DFT results

HSE06+BSE run on ordered Sc0.25Ga0.25Al0.5N (space group P-42m), biaxially strained by +0.5% in the (001) plane finished: refractive index at 589 nm with excitons = 2.429
HISS run on HgCuAuSiS4 (space group I-4) finished: mean electron effective mass = 0.21 m_e
r2SCAN+SOC run on ordered Sr2Zn0.5Cd0.5 (space group Cmmm) finished: volume = 39.0 Å³/atom
DFT-PBEsol run on Na2Cs2OAt2 (space group I4/mmm) finished: volume = 35.9 Å³/atom
DFT-r2SCAN run on Mo6RhNi (space group Pm-3) finished: density of states within about 0.2 eV of the Fermi level = 1.190 states/eV per atom
r2SCAN+D3(BJ) run on Cs2Na2HgP2 (space group R-3m) finished: volume = 34.9 Å³/atom
DFT-PBEsol run on AlAuSe2O8 (space group C2/m) (remark: doubtful) finished: hole mass (harmonic mean over directions) = 4.011 m_e
DFT-PBEsol run on ordered CuIn0.5Ga0.5O2 (space group C2/m) (remark: without LO-TO splitting) finished: highest zone-center phonon frequency = 679 cm-1
MACE-MPA-0 (machine-learned potential) run on SnNiPdTi (space group F-43m) finished: lowest optical phonon at the zone centre (negative if imaginary) = 92.47 cm⁻¹
DFT-HSE06 run on SnSi3 (space group Pmmn) finished: volume = 23.3 Å³/atom
DFT-PBEsol run on ordered Ba0.75Ca0.25Se (space group Cmmm) (remark: without LO-TO splitting) finished: highest zone-center phonon frequency = 171 cm-1
PET-MAD-S 1.6 (machine-learned potential) run on Al4Ga2AuLa (space group P4/mmm) (remark: without LO-TO splitting) finished: highest zone-center phonon frequency = 319 cm-1
MS2 run on ScCu4Cd (space group F-43m) finished: formation energy = -0.24 eV/atom
DFT-PBEsol run on ordered Hg0.8Zn0.2Se0.4Te0.6 (space group Imm2), shear strain of +1.5% between the [001] and [010] directions (remark: without LO-TO splitting) finished: highest zone-center phonon frequency = 180 cm-1
GFN1-xTB (tight binding) run on Sn3Si7 (space group I-4m2), -1% biaxial strain in the (001) plane finished: volume = 24.7 Å³/atom
DFT-PBEsol run on YScZr (space group P3m1) finished: resistivity times mean free path, ρλ (mean over directions) = 13.94 10⁻¹⁶ Ω m², resistivity times mean free path, ρλ (in the basal plane) = 11.34 10⁻¹⁶ Ω m², resistivity times mean free path, ρλ (along c) = 25.82 10⁻¹⁶ Ω m², Poisson's ratio (Hill average) = 0.287, longitudinal speed of sound in a polycrystal = 4.432 km/s, transverse speed of sound in a polycrystal = 2.422 km/s